Simulation summary

[r²SCAN] a-InGaZnO4 at a low density of 5.24 g/cm³, O atom (bonded to 2 In, 1 Ga and 1 Zn at 1.87 to 2.27 Å), non-defective cell, melt-quench realization 4 (remark: such values missed their lab check; a learned potential made the glass): oxygen-17 quadrupolar coupling C_Q = -3.06 MHz, EFG asymmetry parameter η = 0.44